Computed values

formula; symmetry; system; theory; remark; axial ⁹¹Zr hyperfine coupling b (A∥ = a + 2b) [MHz]
bixbyite In2O3; No. 206; Zr–O defect pair (Zr_In–O_i), charge 0, spin 1/2, on the In site with 6 O at a mean 2.19 Å, about C1 symmetry, nucleus: Zr with 7 O at 2.01 to 2.23 Å, part of the defect, 2.01 Å from the atom with the most spin; DD-PBE0 on HSE06 geometries; "this charge is never the stable one; the isotropic part lacks core polarization"; 0.55